formula  case  method  remark  energy of the segregated solute minus that of the solute on a substitutional site in bulk W [eV]
Ni at the Σ9 symmetric tilt boundary with GB plane (114) and tilt axis [1-10] in bcc W  solute on the W site 1.4 Å away from the interface plane, boundary area of 0.85 nm² per solute atom  r2SCAN  this method missed its lab check  -0.99